Simulation summary

ScTi2N2(103) slab [Immm] by r²SCAN+rVV10 → work function φ 3.1 eV